- C26H16Se2 [P2/c]: rVV10 V/N 10.6 Å³/atom
- LiScBaTe3 [P21/m]: PET-MAD-S 1.6+D3(BJ) (machine-learned potential) bulk modulus 36 GPa
- ZnPt3Sc4 [P4/mmm]: MACE-MPA-0 (machine-learned potential) elastic stiffness constant C44 55.34 GPa, Poisson's ratio (Voigt–Reuss–Hill average) 0.329, polycrystalline longitudinal sound velocity 4.208 km/s, S-wave velocity of the polycrystalline material 2.124 km/s, Debye temperature from elastic constants 270.4 K
- Cu2YO4 [I41/a], (001) biaxial strain, ε = +1.5%: r²SCAN unit cell dimension a 5.722 Å, lattice parameter c 9.487 Å, density ρ 5.986 g/cm^3, nearest-neighbor distance averaged over all atoms 1.959 Å, shortest Cu–neighbor distance in the first coordination shell 1.889 Å, first-shell Cu bond distance (max.) 1.897 Å